DFT results

monoclinic SnZrCa<sub>2</sub>P<sub>2</sub>N<sub>2</sub> in P2/m by PBEsol (remark: doubtful: the cell and its end members may not have kept one structure) => energy of mixing ΔE<sub>mix</sub> (reference states: Ca<sub>2</sub>ZrSnN<sub>4</sub> and Ca<sub>2</sub>ZrSnP<sub>4</sub>, both in space group P2/m) 316.2 meV per atom